Calculated properties

## clean wz-ZnO(10$\bar{1}$0) surface, ordered monolayer of the phosphonic acid C10H6F17O3P (R-PO(OH)2 → RPO3H* + H*, R = 1H,1H,2H,2H-perfluorodecyl, H* on a surface anion), 1.99 molecules per nm², 1 per cell
BEEF-vdW on rev-vdW-DF2 geometries results
remark: not checked against measurements
reaction energy per molecule (from the uncoated surface and the gas, negative if favourable): -3.64 eV

## MgO (Fm-3m), Sc on Mg's site next to interstitial H, charge 0, C3v symmetry, local vibrational mode: the 2nd highest of 2, 2-fold degenerate
DFT-r2SCAN results
harmonic wavenumber: 1601 cm-1
harmonic wavenumber (D in place of the defect's H): 1154 cm-1

## amorphous mixed oxide of indium, gallium and zinc in the atomic proportions 1:2:1, In atom (bonded to 6 O; to 5 O without the defect; 2.74 Å from the defect) at an O vacancy with two H 2.2 and 4.7 Å away (charge +2; as one H on metal and a hydroxyl; the missing O was bonded to 2 In, 1 Ga and 1 Zn; the metals nearest to the vacant site are Zn at 2.0 Å, Ga at 2.1 Å, In at 2.5 Å, In at 2.9 Å and Ga at 3.2 Å)
DFT-r2SCAN results
remark: such values missed their lab check, which had only other elements; a learned potential made the glass
quadrupole coupling C_Q of ¹¹⁵In: -235 MHz
field-gradient asymmetry η: 0.79

## low-density non-crystalline SiO$_{2}$, one NO molecule, at one cell's bottleneck, centred 3.44 Å from the nearest atom of the undisturbed glass, closest contact O to O 3.07 Å
rev-vdW-DF2 on r2SCAN+rVV10 geometries results
remark: not checked against measurements; the glass is a bond-switching model; the search can miss sites where the gas takes an electron or reacts; what the saddle joins is unconfirmed; the top is approximate, as no saddle converged
barrier to permeation (highest point of the easiest path through the glass, relative to the free gas): -0.16 eV
barrier to diffusion (highest point of the easiest path through the glass, relative to the lowest site): 0.15 eV

## amorphous In-Ga-Zn oxide (In:Ga:Zn = 4:1:1), In atom (bonded to 6 O; to 5 O without the defect; 3.92 Å from the defect) at an O vacancy (charge 0; the missing O was bonded to 4 In; nearest metals In at 1.9 Å, In at 2.2 Å, In at 2.3 Å, In at 2.7 Å and In at 3.9 Å)
DFT-r2SCAN results
remark: such values missed their lab check, which had only other elements; a learned potential made the glass; the sign means little, as η is near 1
quadrupole coupling C_Q of ¹¹⁵In: -203 MHz
field-gradient asymmetry η: 0.90

## t-phase ZrO$_{2}$ (space group P42/nmc) with 6.25 cation% Sn, clamped to the polar phase's (111) plane at -2% biaxial strain, in its own lowest orientation, one quasi-random Zr30Sn2O64 cell
DFT-PBEsol results
remark: not checked against measurements; the tetragonal cell is distorted, and is tetragonal only on average
shortest edge of the pseudocubic cell: 5.139 Å
middle edge of the pseudocubic cell: 5.146 Å
longest edge of the pseudocubic cell: 5.248 Å

## a-Ga-Zn-O (cation ratio Ga:Zn = 1:1), O atom (bonded to 2 Ga and 1 Zn at 1.81 to 1.97 Å), defect-free, quenched sample 4
LAK on r2SCAN geometries results
remark: such values missed their lab check; a learned potential made the glass
quadrupole coupling C_Q of ¹⁷O: 4.53 MHz

## AlN, $\mathrm{Va_{N}}$-$\mathrm{Hf_{Al}}$ pair, charge +1, spin 1/2, about Cs symmetry, nucleus: Al with 4 N at 1.87 to 1.90 Å, 3.28 Å from the atom with the most spin, mean of 2 alike
DD-PBE0 on HSE06 geometries results
remark: the isotropic part lacks core polarization
isotropic ²⁷Al hyperfine coupling a: 10.6 MHz
axial ²⁷Al hyperfine coupling b (A∥ = a + 2b): 0.90 MHz

## diamond cubic Si (Fd-3m), N on Si's site next to interstitial O, net spin 0 μB at charge +1 and 1 μB at charge 0
DFT-r2SCAN results
mass-weighted displacement ΔQ between the charge states (+1/0): 4.78 amu^½ Å
largest displacement of an atom between the charge states (+1/0): 0.60 Å

## decomposition of adsorbed SiCl$_{4}$ to adsorbed SiCl$_{3}$ and adsorbed Cl on silicon-terminated Mo$_{3}$Si(110) with 5.9 preadsorbed silicon atoms per square nanometer, 1.35 nm² cell
RPBE//rev-vdW-DF2 results
remark: the reactant is unbound in this method, so this means little
activation barrier from the adsorbed reactant: 1.43 eV

## lithium and tantalum co-doped zinc blende AlN, 12.5 at.% Li and 12.5 at.% Ta on the cation sublattice, stress-free, one quasi-random Al36Li6Ta6N48 cell
r2SCAN+rVV10 results
mean Bader charge of Al: 2.49 e
mean Bader charge of Ta: 2.47 e
mean Bader charge of Li: 0.87 e
mean Bader charge of N: -2.28 e

## hexagonal La$_{2}$O$_{3}$, $\mathrm{Cu_{La}}$, charge +2, spin 1, about C1 symmetry, nucleus: La with 7 O at 2.33 to 2.77 Å, 2.75 Å from the atom with the most spin
DD-PBE0 on HSE06 geometries results
remark: a lower, rearranged state exists
net spin on the atom (in its Voronoi cell): -0.010 electrons